Calculated properties

r2SCAN+rVV10 run on bare (0001) face of ruthenium, reaction Ru(tmm)(CO)3 → Ru(tmm)(CO)2* + CO* (Ru(tmm)(CO)3 = tricarbonyl(trimethylenemethane)ruthenium) at a full inhibitor layer of trimethylamine (bound by NMe3 → C3H8N* + ½ H2; 3.2 per nm²), less one molecule per cell,, supercell area of 1.57 nm² (remark: the inhibitors move aside, over an unknown barrier) finished: reacting Ru-C distance at the transition state (shorter of two) = 2.06 Å, larger reactive Ru-C separation at the transition state = 2.78 Å, reacting Ru-Ru distance at the TS = 2.81 Å